{"formula": "PdPtZr6", "sg": "I4/mmm, No. 139", "case": "(100)-oriented surface, 11.7 Å thick film", "xc": "HSE06", "remark": "doubtful: it includes the strain energy of another functional's geometry", "γ_surf [J/m2]": 1.64}
{"formula": "MoSc2Si2", "sg": "P4/mbm, No. 127", "case": "(100)-oriented surface, 13.3 Å thick film", "xc": "PBEsol", "γ_surf [J/m2]": 2.42}
{"formula": "Al5Co4Ta", "sg": "P4/mmm, No. 123", "case": "(110)-oriented surface, 6.0 Å thick film", "xc": "mBEEF", "remark": "doubtful: it includes the strain energy of another functional's geometry", "γ_surf [J/m2]": 2.49}
{"formula": "WTaN", "sg": "P4/nmm, No. 129", "case": "(100)-oriented surface, 9.2 Å thick film", "xc": "HSE06", "remark": "doubtful: it includes the strain energy of another functional's geometry", "γ_surf [J/m2]": 3.73}